At the RPBE on r²SCAN geometries level, slip by 1/2[011̄] on the (011) plane in TiGe₂ (space group Fddd) (between atomic planes 2.18 Å apart, axes b < a < c) (remark: not checked against measurements) shows a γ_usf, relaxed parallel as well as perpendicular to the slip plane of 1084 mJ/m².